Simulation summary

## Bi2Te2Se (P21/m), (010) surface, 8.7 Å film
LDA results
remark: doubtful: it includes the strain energy of another functional's geometry
surface energy per unit area: 0.5 J/m2

## ZnCo2Mn (Fm-3m)
HSE03 results
calculated VBM–CBM gap: 0.0 eV

## geikielite (TiMgO3), Cr_Ti defect, 1 in 8
PBEsol results
substitution energy: 4.2 eV

## SnSe (P21/m), isolated sheet, 1 layer
HSE06 results
remark: doubtful: it includes the strain energy of another functional's geometry
enthalpy of formation: -0.4 eV per atom

## Sn3Ni2RhLa3 (P-62m), (10-10) face, 19.2 Å film
HSE06 results
calculated VBM–CBM gap: 0.0 eV

## Ni3Fe2Mn (C2/m), (100) face, 14.9 Å film
r2SCAN+rVV10 results
remark: doubtful: it includes the strain energy of another functional's geometry
surface energy per unit area: 2.6 J/m2

## IrRhZnGa (F-43m), (110) surface, 4.2 Å film
r2SCAN results
surface energy per unit area: 2.0 J/m2

## In4PAsSb2 (P3m1), (11-20) face, 11.0 Å film
PBEsol results
surface energy per unit area: 0.4 J/m2